Simulation summary

When an isolated sheet of HfZrS2Se2 (space group No. 8) (2L) is calculated with PBE+D3(BJ), the cleaving energy is 0.4 J/m^2.